Simulation summary

4H-SiC (P63mc) with V on 2.78% of the Si sites (1.3×10²¹ cm⁻³), periodic array of neutral dopants, site beside 4 C (quasi-cubic), at the undoped r2SCAN lattice, site symmetry m, no spin-orbit coupling
functional: LAK on r2SCAN geometries
remark: not checked against measurements; another form is close in energy, and other methods may prefer it
calculated mean energy of the 2nd-lowest spin-majority impurity band within the band gap above the VB edge: 2.07 eV
calculated second-lowest majority-spin in-gap impurity band bottom above the VBM: 1.98 eV
calculated upper edge of the second-lowest majority-spin in-gap impurity band relative to the VBM: 2.13 eV
occupation of the second majority-spin in-gap impurity band counted up from the lowest: 0.0 %
V character of the second-lowest majority-spin impurity band in the band gap: 85 %
neighbor-atom character around V of the second-lowest in-gap impurity band in the majority-spin channel: 3 %

Ia-3 phase of In2O3 with manganese incorporated at 3.12% of its indium sites (9.5×10²⁰ dopants per cm³), periodically repeated neutral dopants, site with 6 O neighbors and point symmetry 2, r2SCAN lattice constants of the pristine host, no SOC
functional: TASK on r2SCAN geometries
remark: not checked against measurements; another form is close in energy, and other methods may prefer it
calculated mean energy of the 2nd-lowest spin-majority impurity band within the band gap above the VB edge: 0.96 eV
calculated second-lowest majority-spin in-gap impurity band bottom above the VBM: 0.94 eV
calculated upper edge of the second-lowest majority-spin in-gap impurity band relative to the VBM: 0.97 eV
occupation of the second majority-spin in-gap impurity band counted up from the lowest: 100 %
Mn character of the second-lowest majority-spin impurity band in the band gap: 46 %
neighbor-atom character around Mn of the second-lowest in-gap impurity band in the majority-spin channel: 42 %

beta-Ga2O3 (C2/m) containing 1.6×10²¹ manganese atoms per cubic centimeter in place of 4.17% of its gallium atoms, dopants: neutral and periodic, site neighbors: 6 O, lattice: undoped r2SCAN, site symmetry: m, SOC: off
functional: DFT (r2SCAN)
remark: not checked against measurements; another form is close in energy, and other methods may prefer it
calculated mean energy of the 2nd-lowest spin-majority impurity band within the band gap above the VB edge: 1.81 eV
calculated second-lowest majority-spin in-gap impurity band bottom above the VBM: 1.74 eV
calculated upper edge of the second-lowest majority-spin in-gap impurity band relative to the VBM: 1.88 eV
occupation of the second majority-spin in-gap impurity band counted up from the lowest: 100 %
Mn character of the second-lowest majority-spin impurity band in the band gap: 60 %
neighbor-atom character around Mn of the second-lowest in-gap impurity band in the majority-spin channel: 32 %

Ti-doped GaAs (F-43m, 6.9×10²⁰ cm⁻³, 3.12% of Ga sites substituted), non-SOC calculation, ordered array of charge-neutral dopants, undoped r2SCAN cell parameters, dopant point group -42m
functional: LAK on r2SCAN geometries
remark: not checked against measurements; another form is close in energy, and other methods may prefer it
calculated mean energy of the 2nd-lowest spin-majority impurity band within the band gap above the VB edge: 1.21 eV
calculated second-lowest majority-spin in-gap impurity band bottom above the VBM: 1.15 eV
calculated upper edge of the second-lowest majority-spin in-gap impurity band relative to the VBM: 1.27 eV
occupation of the second majority-spin in-gap impurity band counted up from the lowest: 0.0 %
Ti character of the second-lowest majority-spin impurity band in the band gap: 81 %
neighbor-atom character around Ti of the second-lowest in-gap impurity band in the majority-spin channel: 3 %